DFT results

crystal, space group, case, theory, remark, substitutional energy [eV]
Sn2Ge9Si, No. 156, "In-for-Ge substitution (site 7 of 9), 1 in 36", PBEsol, doubtful, 0.5
Ca2Zn3GaGe4, C222, "Hg substituting for Zn (4-fold site), 1 in 9", PBEsol, doubtful: it relaxed to a cell whose proportions differ from the given one's by over 8%, 0.3
LaCo, P63/mmc, "Au substituting for Co, 1 in 16", r²SCAN, doubtful: it includes the strain energy of another functional's geometry, -0.8
AgAlTe2, I-42d, "Gd substituting for Ag, 1 in 10", SevenNet-l3i5 (machine-learned potential), -, -1.5
Cu2Mg2Ba3Sb4, No. 164, "Bi-for-Sb substitution (4-fold site), 1 in 16", r2SCAN+D3(BJ)-ATM, -, 0.5
Ga4In4P3As5, No. 156, "S-for-P substitution (next to 3 Ga and 1 In), 1 in 9", HSE06, doubtful: it includes the strain energy of another functional's geometry, 0.4
wurtzite-stannite HgCu2GeS4, No. 31, "Ga-for-Ge substitution, 1 in 4", PBEsol, -, -0.6
Zn2CaSi2, No. 139, "Al-for-Si substitution, 1 in 10", PBEsol, -, 0.1
Ga3Au4Ba2Sb, No. 21, "Ca-for-Ba substitution, 1 in 6", PET-MAD-S 1.6 (machine-learned potential), -, 0.6
In5N2As3, Cm, "S substituting for N, 1 in 6", r²SCAN, -, -1.7
Zr3HfN2, No. 65, "Mo-for-Hf substitution, 1 in 4", PET-OMat-S (machine-learned potential), -, 1.4
Ir2K3O6, No. 148, "Rb-for-K substitution, 1 in 12", LDA, doubtful: it includes the strain energy of another functional's geometry, 0.1